DFT results

At the HISS + one-dimensional multiphonon theory with HSE06 coupling level, an osmium atom occupying a silicon lattice site in α-quartz SiO₂ (net spin 0 μB at charge 0 and 1 μB at charge -1, in a metastable form at charge -1) (remark: the spin is unsure; a lower electronic state was found; the carrier changes its orbital on the way; a real capture probably passes through an excited state; from an extrapolated curve; depends on where the coupling is taken; such values missed their lab check badly, and real capture can be far faster) shows an electron capture cross section by direct multiphonon emission at room temperature for the defect in charge state 0 of 2.5e-18 cm².
According to HISS + one-dimensional multiphonon theory with HSE06 coupling, a substitutional scandium dopant in diamond cubic Si (Fd-3m, no. 227) (net spin 1 μB at charge 0 and 0 μB at charge -1) (remark: from an extrapolated curve; near or past the s-wave limit, so it only shows fast capture; such values missed their lab check badly, and real capture can be far faster) has a direct MPE hole capture cross section at room temperature (initial charge -1) of 2.2e-14 cm².